Calculated properties

crystal  space group  theory  result
In2NP  P3m1  DFT (PBE)  formation energy from the elements 0.10 eV/atom
AgYF2I2  R3m  PBE+D3(BJ)  theoretical direct band gap 0.987 eV